Formula	Space group	Case	Functional	Remark	Result
ZnGaInO4	P2/m, No. 10	tungsten-on-gallium substitution, Ga and Zn ordered in rows, charge +2, spin 1/2, about Cs symmetry, nucleus: Ga with 5 O at 1.85 to 2.14 Å, 3.4 Å from the atom with the most spin, mean of 2 alike	DD-PBE0 on HSE06 geometries	sensitive to the k-mesh; the isotropic part lacks core polarization	isotropic ⁶⁹Ga hyperfine coupling a 17.0 MHz; axial ⁶⁹Ga hyperfine coupling b (A∥ = a + 2b) 0.78 MHz
an O vacancy near the interface of Al2SiO5 on GaN(0001)	-	0.8 Å into the amorphous Al2SiO5 from interface 1, the Ga face, (0001), of GaN against Al2SiO5, at a site bonded to 2 Al + 1 Ga	HSE06 hybrid DFT	one site in one model; a lower structure may be missing; this method missed its lab check	vertical level above valence band of GaN (charge +1 to +2) 1.17 eV; relaxation energy after the vertical transition (charge +1 to +2) 1.31 eV; mass-weighted displacement ΔQ between the charge states (+2/+1) 4.4 amu^½ Å
perovskite SrZrO3 with 1 Mg for Zr and 2 Ta for Zr in 8 formula units	-	lowest arrangement found, stress-free, space group P-1, pseudocubic axes a ≤ b ≤ c, single domain at 0 K and fixed strain	DFT (PBEsol)	not checked against measurements	permittivity between fields of ±1 MV/cm (along b) 42.3; polarization induced by 1 MV/cm (along b) 3.66 μC/cm²; energy density stored at 1 MV/cm (along b) 1.83 J/cm³
the gas-phase ligand exchange Ru(CH3)Cp(CO)2 + AlCl3 → RuCpCl(CO)2 + Al(CH3)Cl2	-	-	ωB97M-V//ωB97X-D3(BJ)	-	Eckart tunneling factor at the highest transition state (100 °C) 1; Eckart tunneling factor at the highest transition state (200 °C) 1; Eckart tunneling factor at the highest transition state (300 °C) 1; Eckart tunneling factor at the highest transition state (400 °C) 1
vacuum-separated Hf0.5Zr0.5O2 (100) slab containing 8 cation planes and constructed from the tetragonal structure (space group P42/nmc)	-	indexed on a 3.6 × 3.6 × 5.2 Å cell, Hf and Zr in alternate planes, with 1 × (O replaced by NH) on each face per 37 Å² cell	r2SCAN+rVV10	not checked against measurements; it may have no barrier to the lower form; sensitive to the arrangement of H; only metastable; the k-mesh can miss a band edge	ionisation energy (mean of both faces) 5.93 eV; electron affinity (mean of both faces) 1.89 eV; calculated band gap (counting any surface states) 4.0 eV
adsorbate-free Ti(0001)	-	O atom (in C4MoO4; bonded to C, and to 3 Ti of the surface; one of 3 alike) of reacted Mo(CO)6 (split into C4MoO4 (on Ti), C (on Ti), O (on Ti) and CO (on Ti)), coverage 0.84 per nm²	r2SCAN+rVV10	other products may be lower	bond length O-C 1.41 Å; shortest bond length O-Ti (to the surface) 2.00 Å; longest bond length O-Ti (to the surface) 2.20 Å; height above the adsorbate-free surface's top heavy atom 1.2 Å
ZrSi2	Cmcm	free-standing 3.22 nm thick (010) film, 21 atomic layers, both faces Si-terminated and cut 2.14 Å above the next Zr layer, 300 K, current along [001], by projection on atomic spheres	r2SCAN meta-GGA	-	share of the ballistic conductance (layer 13 from the top, Si) 1.1 %; share of the ballistic conductance (layer 14 from the top, Si) 1.1 %; share of the ballistic conductance (layer 15 from the top, Zr) 5.9 %; share of the ballistic conductance (layer 16 from the top, Si) 2.0 %; share of the ballistic conductance (layer 17 from the top, Zr) 5.9 %; share of the ballistic conductance (layer 18 from the top, Si) 1.3 %
HfO2(-111) (monoclinic, hydroxylated, 2.3 terminal OH + 2.3 bridging OH + 2.3 H2O per nm²)	-	surface Hf atom (bonded to 7 O; 2.0 Å below the adsorbate-free surface's top heavy atom) beside intact adsorbed Hf(NEtMe)4, coverage 0.76 per nm²	HSE06 ΔSCF on r2SCAN+rVV10 geometries	its lab check passed, but had no case like this; its calibration, in a metal, may not carry over; at best metastable, as a reacted form is lower; a bond of the surface opens; less sure for a transition metal in a compound	core-level Hf 4f7/2 binding energy (from the vacuum level of the adsorbate-free surface, calibrated to one measured line) 21.10 eV
beta-Ga2O3	C2/m, No. 12	gallium vacancy adjacent to a calcium-on-gallium substitution, on the Ga site with 4 O neighbours at a mean 1.84 Å and the Ga site with 6 O neighbours at a mean 2.00 Å, net spin 1 μB at charge -1 and 0 μB at charge -2	r2SCAN meta-GGA	one charge is never the lowest (negative U); the host also self-traps holes; such energies were too low in their lab check	vertical emission energy if radiative (hole capture at charge -2) 0.53 eV
alpha-quartz SiO2	P3221	interstitial B, net spin 1 μB at charge 0 and 0 μB at charge -1, in a metastable form at charge 0	HSE06 hybrid DFT	one charge is never the lowest (negative U); such values missed their lab check	relaxation energy (charge 0, from the geometry of charge -1) 1.49 eV; relaxation energy (charge -1, from the geometry of charge 0) 1.99 eV
IrSi	Pnma, No. 62	cobalt impurity atoms dissolved, rich limits set by the pure elements or spontaneous vacancies, ignoring other compounds	r2SCAN meta-GGA	this method missed its lab check	equilibrium activation energy of diffusion by Ir vacancies, from its most stable site (Ir-rich) 4.71 eV; equilibrium activation energy of diffusion by Ir vacancies, from its most stable site (Si-rich) 3.25 eV
amorphous SiO2 with one OH group to six Si (modelled as Si36O75H6)	-	reaction Si-OH + H2S → Si-SH + H2O of one molecule with one Si-OH bond, at one 1.61 Å bond picked for a low transition state, with the attacked Si bonded to 4 O, and the leaving O to 1 H and 1 Si at an angle of 125° to the bond	PBE0-D3(BJ) on r2SCAN+rVV10 geometries	the same calculation in r2SCAN+rVV10 missed its lab check on reaction energies; the glass is a bond-switching model	reaction energy (from the free gas and the empty glass, with the by-product removed to the gas, negative if favourable) 0.69 eV
Nb2N	P-31m	Sn on Nb's site	r2SCAN meta-GGA	not checked against measurements	solution energy (against bulk Sn and bulk Nb) 3.15 eV
gaseous SiCl3(OSiMe3)	-	name: trichloro(trimethylsiloxy)silane	binary-encounter-Bethe (BEB) theory on G0W0 levels//ωB97X-D3(BJ)	not checked against measurements	electron energy at the peak of the ionization cross section 72 eV
polar orthorhombic (Pca21) Hf0.5Zr0.5O2 with Zn on 3.12% of the cation sites and compensating vacancies on 1.56% of the O sites	-	(111) film at +2% biaxial strain, one quasi-random Zr16Hf15ZnO63 cell, single domain, axis 1 the long one and 3 along the polarization as counted from fluorite	r2SCAN+rVV10	not checked against measurements	elastic constant C11 283 GPa; elastic constant C22 367 GPa; elastic constant C33 372 GPa; elastic constant C23 115 GPa; elastic constant C13 77 GPa; elastic constant C12 100 GPa
step HfI4* + SiH3* → HfI3* + SiH3I* on the Si-terminated (210) facet of HfSi (axes b < c < a)	-	-	rev-vdW-DF2	this method missed its lab check	activation barrier from the separately adsorbed reactants 0.61 eV
non-crystalline Ga-Zn oxide of metal composition Ga:Zn = 1:2	-	Zn atom (neighbours O at 1.93, 1.95 and 2.02 Å; H at 1.66 Å; nearest metal Zn at 2.92 Å; 1.66 Å from the defect) at an O vacancy holding one H (charge -1; as H on metal; the missing O was bonded to 1 Ga and 2 Zn; nearest metals Zn at 1.4 Å, Ga at 1.6 Å, Zn at 2.3 Å, Zn at 3.2 Å and Zn at 3.3 Å)	LAK ΔSCF on r2SCAN geometries	not checked against measurements; a learned potential made the glass; metals trap two of the electrons, and in HSE06 such forms are almost never as stable as charge +1; without the cell's charged background, about 0.2 eV higher per unit of positive charge	core-level Zn 2p binding-energy shift (relative to its element's mean in the defect-free film) -0.19 eV
the reaction CH2CHNCH2* → CH2CHNCH* + H* on Al-terminated NiAl(100)	-	-	RPBE//rev-vdW-DF2	-	activation barrier from the adsorbed reactant 1.13 eV; energy of the transition state relative to the gas-phase reactant -1.27 eV
hydroxylated anatase TiO2 (001) facet with 4.7 singly coordinated OH groups per nm²	-	C atom (in C7H20NSi, which has no bond to the surface; bonded to 3 H and C; 4.3 Å above the adsorbate-free surface's top heavy atom) of reacted SiMe3(NEt2) (turned into C7H20NSi (with H from the slab, with no bond to the surface)), coverage 0.78 per nm²	r2SCAN on r2SCAN+rVV10 geometries	the real surface's full reconstruction is left out; other products may be lower	Bader charge of C (ground state) 0.07 e; Bader charge of C (with the core hole, counting its charge) -1.13 e; adsorbate's gain of Bader electrons with the core hole (which overstates the charge transfer) 0.06
H-terminated Si(110) with an additional 6.4 H per nm²	-	recoil ejection of SiH3 from the surface, kick along the outward normal to the group SiH3 as a whole, which has 1 Si-Si bond to the surface and whose Si lies 1.36 Å below the highest atom, 1.25 nm² cell at 0 K	r2SCAN molecular dynamics	this method missed its lab check on differences between elements' cohesive energies; the threshold for a recoil of one of its atoms alone could be quite different	threshold recoil energy 5.00 eV; ratio of the threshold recoil energy to the frozen-atom removal energy 1.61
InP	-	silicon-on-indium substitution adjacent to an oxygen-on-phosphorus substitution, charge +1, spin 1/2, about Cs symmetry, nucleus: In with 1 O at 2.27 Å and 3 P at 2.55 to 2.65 Å, 4.02 Å from the atom with the most spin	DD-PBE0 on HSE06 geometries	this charge is never the stable one	net spin on the atom (in its Voronoi cell) 0.047 electrons
gas-phase conversion of CoCl2 to Co(HCOO)Cl via protonolysis by HCOOH with release of HCl	-	-	ωB97X-D3(BJ)	-	Co-O distance (new bond in the first product) 2.03 Å; Co-O Mayer bond order (new bond in the first product) 1.00; Hirshfeld charge on the Co in the first product 0.55 e; H-Cl distance (new bond in the second product) 1.28 Å; H-Cl Mayer bond order (new bond in the second product) 0.99
monoclinic ZrO2	P21/c	C on O's site next to Y on Zr's site, charge +2, spin 1/2, on the O site with 3 Zr at a mean 2.09 Å, about C1 symmetry, nucleus: C with 2 O at 1.37 to 1.40 Å, 2 Zr at 2.31 to 2.54 Å and 1 Y at 2.67 Å, part of the defect and with the most spin	HSE06 hybrid DFT	-	isotropic ¹³C hyperfine coupling a 77.5 MHz; axial ¹³C hyperfine coupling b (A∥ = a + 2b) 55.7 MHz; net spin on the atom (in its Voronoi cell) 0.513 electrons; net s spin on the atom (in its PAW sphere) 0.020 electrons; net p spin on the atom (in its PAW sphere) 0.274 electrons
In at the [-111] Σ13 (431) symmetric tilt grain boundary in bcc Mo	-	one solute atom per 1.01 nm²	DFT (PBEsol)	only its sign in r2SCAN was checked against measurements	Rice-Wang change in the work of separation per solute atom (negative if embrittling) (solute at its most stable site on either fracture surface) -1.67 eV
adsorbate-free Rh(111)	-	loss peak (mostly the umbrella of CH3 bonded to N) in the infrared difference spectrum (after less before, reacting groups only, field normal to the surface, 20 cm-1 line width) of the step NMe2* + H* → HNMe2 (earlier: HNMe2 dissociates at a bond to H), 1.0 nm² cell	r2SCAN+rVV10	not checked against measurements; the product may have lower forms	infrared intensity lost (per cell, as that of one line of the same height) 1.9 km/mol
interstitial H in amorphous In-Ga-Zn-O with an In:Ga:Zn atomic ratio of 1:1:2	-	162-atom sample no. 4	r2SCAN + transition-state theory	a learned potential made the glass; the activation energy is too high, to judge by measurements	log10 of the defect's diffusivity in cm²/s (charge +1, at 100 °C) -19.6; log10 of the defect's diffusivity in cm²/s (charge +1, at 200 °C) -15.8; log10 of the defect's diffusivity in cm²/s (charge +1, at 300 °C) -13.3
bare (100)-oriented germanium surface with asymmetric dimers in a primitive (2×2) pattern	-	Cl atom (bonded to Ta; Cl-Ta 2.33 Å; one of 3 alike) of intact adsorbed TaCl5, coverage 0.78 per nm²	PBEsol ΔSCF on r2SCAN+rVV10 geometries	not checked against measurements; less sure, as electrons probably drifted into a level that the hole pulls down	core-level Cl 2p3/2 binding-energy shift (relative to Cl bonded to Ta in gaseous TaCl5, a mean over 5 such atoms) -2.21 eV
Mn/Ag(111) (single adatom, B step, triangular microfacet)	-	-	transition-state theory on RPBE with r2SCAN+rVV10's prefactor	the same calculation in r2SCAN+rVV10 missed its lab check on barriers	rate per path of descending the step by a hop (25 °C) 3.8e+06 s⁻¹; rate per path of descending the step by a hop (100 °C) 5.3e+07 s⁻¹; rate per path of descending the step by a hop (250 °C) 1.1e+09 s⁻¹; rate per path of descending the step by a hop (400 °C) 5.7e+09 s⁻¹
product complex of the gas-phase ligand exchange TiCpCl3 + AlH3 → TiHCl3 + AlH2Cp	-	singlet	PBE0-D3(BJ)//ωB97X-D3(BJ)	not checked against measurements	enthalpy at 298 K relative to the separated reactants -5.9 kJ/mol
(0001) facet of LaF3	-	ligand transfer F* + HI → I* + HF, which hands I to a top La atom (originally bonded to 9 F), 1.33 nm² cell	r2SCAN+rVV10	other bonds change too	length of the new I-La bond in the product 3.46 Å
rhombohedral LaAlO3	R-3c	Mg on Al's site next to a vacancy of O, charge -1, atom: O with 1 Al at 1.85 Å, 1 Mg at 2.01 Å and 4 La at 2.48 to 2.84 Å, 2.0 Å from the defect	r2SCAN ΔSCF	such values missed their lab check	core-level O 1s binding-energy shift (relative to the perfect crystal) -0.48 eV; initial-state part of the O 1s shift (relative to the perfect crystal) -0.43 eV; final-state (screening) part of the O 1s shift (relative to the perfect crystal) -0.05 eV
F_O in amorphous In-Ga-Zn-O (In:Ga:Zn = 1:3:2)	-	at an O site originally bonded to Ga at 1.89 Å, Zn at 1.99 Å, Zn at 1.99 Å, Zn at 2.00 Å, Fermi level at the conduction band minimum, against ½F2 and ½O2	DD-PBE0	a learned potential made the glass; not checked against measurements; one site in one model	formation energy (charge +1) -0.24 eV